Within RPBE on r2SCAN+rVV10 geometries, a shorted capacitor of wurtzite Al0.67Sc0.33N (0001) between Pt(111) electrodes (8 cation planes thick, ordered alloy with zigzag chains of the rarer cation, fcc Pt strained to fit the film, abrupt single-domain model, with Ti in place of the metal of the electrode's first plane at its top interface, polarized away from the top interface) (remark: not checked against measurements; an electrode reconstructed) is found to have a shift of the top interface's electron barrier from the unmodified interface's of -1.17 eV.